3C-SiC (space group F-43m), Ag on Si's site, 3C polytype, charge 0, spin 3/2, about Td symmetry, nucleus: Ag with 4 C at 2.14 Å, part of the defect and with the most spin by HSE06 hybrid DFT (remark: transition-metal guests' couplings missed their lab check; the orbital term is left out, and may be large) => (A∥ − A_iso)/2 for ¹⁰⁷Ag 0.00 MHz
gaseous Zr(C15H39N4Si3)(Me) (C15H39N4Si3 has SMILES C[Si](C)(C)[N-]CCN(CC[N-][Si](C)(C)C)CC[N-][Si](C)(C)C), from the crystal with space group Pbca, 8 formula units per primitive cell by rev-vdW-DF2 => net dipole moment 3.31 D, ⟨Zr–N⟩ 2.226 Å, ⟨Zr–C⟩ 2.293 Å
titanium disilicide (space group Cmcm, no. 63), suspended 1.23 nm diameter [001]-oriented nanowire, modeled as a periodic Ti₁₀Si₂₀ cell of 30 atoms by r2SCAN meta-GGA => density of states at the Fermi level 0.364 states/(eV atom)
the reaction RhCl3* → RhCl2* + Cl* on Si-terminated MnP-type RhSi(011) (axes b < a < c) precovered with 15.2 H per nm², 1.58 nm² cell by rev-vdW-DF2 (remark: this method missed its lab check on clean surfaces' barriers; the saddle has no imaginary mode on a rigid slab) => apparent activation barrier, referenced to the gas-phase reactant -2.91 eV, transition-state destabilisation relative to the clean surface, both energies referenced to the gas (positive = less stable) 1.50 eV
single Ge-for-Ti substitution 0.8 Å under the mixed Si–Ti termination of TiSi(210), cell axes ordered b < c < a by RPBE on rescaled rev-vdW-DF2 geometries (remark: the same calculation in rev-vdW-DF2 missed its lab check on pure metals) => ΔE_sub (Ge from Ge(s), Ti to Ti(s)) 2.70 eV, E_segr from a like site at 5.1 Å depth to this site (negative if exothermic) -1.28 eV
Ta₄N₃ (space group I4/mmm, no. 139), Sn-on-N substitution (Sn(N)), rocksalt superstructure with ordered vacancies, minimum over the inequivalent sites by PBEsol on r2SCAN geometries (remark: not checked against measurements) => heat of solution of tin (references: bulk Sn, N₂) 10.56 eV
H₃O⁺-assisted hydrolysis of SiF₃–NHCH₃ (a cluster mimicking SiCN) at the Si–N bond in water, associative pathway, 3 additional explicit waters, etchant concentration 1 mol/L by ωB97M-V/SMD//B3LYP-D4 (remark: this method missed its lab check; probably too high, as the hydronium must stay beside the bond) => Gibbs free energy of the reactant complex relative to the separated reactants at 25 °C 42.2 kJ mol⁻¹, ΔG of TS1 for Si-O bond formation at 25 °C with respect to the separate reactants 45.7 kJ mol⁻¹, Gibbs free energy at 25 °C of adduct intermediate Int1 referenced to the infinitely separated reactants -18.7 kJ mol⁻¹, ΔG(separated reactants → TS2) at 25 °C (H transfer) -18.1 kJ mol⁻¹, Gibbs free energy of the second intermediate (adduct) relative to the separated reactants at 25 °C -35.1 kJ mol⁻¹, ΔG‡ for Si-N cleavage with H transfer via TS3 measured from the separated reactants at 25 °C 19.8 kJ mol⁻¹
reaction Rh(C2H4)2(acac)* → Rh(CH3C(O)CHC(CH2)O)(C2H4)2* + H* on Rh(111) precovered with 1.3 acac per nm², 1.57 nm² cell, acac: acetylacetonate by harmonic transition-state theory on RPBE//rev-vdW-DF2 (remark: any barrier to entering the layer is left out; may be too fast, as any rise to the separated fragments isn't counted) => log10 of the probability of reaction per impinging gas molecule at 300 °C, provided the layer does not block it -21.3
monoclinic HfO2 (space group P21/c), Ti on Hf's site next to Zr on Hf's site, charge 0, atom: Zr with 7 O at 2.05 to 2.26 Å, part of the defect by HSE06 ΔSCF on r2SCAN geometries (remark: such values missed their lab check, which had only other elements) => ΔEB(Zr 3d) relative to Zr_Hf (q = 0) 0.06 eV
zincblende cadmium monosulfide, Re-on-Cd substitution (Re(Cd)) by DD-RSH-CAM (remark: spin-orbit coupling matters here, and is left out; less sure for a partly filled d or f shell) => (+3/+2) thermodynamic transition level above the valence band edge 0.79 eV, (+3/+2) thermodynamic transition level below the conduction band edge 1.89 eV, (+2/+1) thermodynamic transition level above the valence band edge 1.29 eV, (+2/+1) thermodynamic transition level below the conduction band edge 1.39 eV, (+1/0) thermodynamic transition level above the valence band edge 1.94 eV, (+1/0) thermodynamic transition level below the conduction band edge 0.74 eV
amorphous GaZnO_x (Ga/Zn = 2/1), O atom (neighbours Ga at 1.81 Å (which has 4 O), Zn at 1.91 Å (4 O), Zn at 1.94 Å (4 O)), quenched sample no. 1, free of defects, convolved with a 1 eV broadening function, energies calibrated on the observed peak of ZnO by r2SCAN with a full core hole (remark: such values missed their lab check; a learned potential made the glass) => O K-edge onset energy (σ = 0.25 Mb) 532.44 eV, O K-edge absorption centroid position in the 528–548 eV window 538.70 eV, position of the 1st of 3 absorption peaks at the O K edge 534.9 eV, energy of the 2nd of 3 peaks in the O K-edge XANES 536.9 eV, O K-edge photoabsorption peak location (no. 3 of 3) 545.8 eV
amorphous oxide with a metal composition of In:Ga:Zn = 1:1:4, O atom (neighbours Zn at 1.94 Å (which has 4 O), Zn at 1.98 Å (4 O), Zn at 2.01 Å (4 O), Zn at 2.17 Å (5 O); 2.06 Å from the defect) at an O vacancy (charge +2; the missing O was bonded to 4 Zn; nearest metals Zn at 1.9 Å, Zn at 2.0 Å, Zn at 2.2 Å, Zn at 2.5 Å and Zn at 3.4 Å) by HSE06 on r2SCAN geometries (remark: such values missed their lab check; a learned potential made the glass; includes a lasting rearrangement of the glass; the sign means little, as η is near 1) => electric quadrupole coupling constant C_Q of the O-17 nucleus -2.98 MHz, asymmetry parameter of the nuclear quadrupole interaction 1
Ni(CH3CH(CH3)NCHCHNC(CH3)CH3) adsorbed on Ni/Si-terminated NiSi(010) (axes b < a < c) by rev-vdW-DF2 => maximum C-N bond length within the adsorbate 1.50 Å, d_Ni–N of the adsorbed species 2.02 Å
ordered Ga₀.₂₅Al₀.₇₅P (space group P4̄3m, no. 215), H-on-P substitution (H(P)), alloy with ordered site occupancies by HSE06 hybrid DFT => (+2/0) thermodynamic transition level above the valence band edge 1.04 eV, (+2/0) thermodynamic transition level below the conduction band edge 1.27 eV
beta-gallium sesquioxide, Fe-on-Ga substitution neighboring an Al-on-Ga substitution (Fe(Ga)–Al(Ga)), charge +1, spin 2, on the Ga site with 6 O at a mean 2.00 Å and the Ga site with 6 O at a mean 2.00 Å, about C1 symmetry, nucleus: O with 2 Ga at 1.84 to 1.94 Å and 1 Fe at 1.97 Å, 1.97 Å from the atom with the most spin by HSE06 hybrid DFT (remark: the ground state is unsure) => site-projected net spin of p character (PAW sphere) 0.148 electrons
reaction Si(CH3)(N(C(CH3)(NCH(CH3)2))(CH(CH3)2))* → SiN(C(CH3)(NCH(CH3)2))(CH(CH3)2)* + CH3* on Co(0001) by RPBE//rev-vdW-DF2 => activation barrier relative to the adsorbed reactant 2.01 eV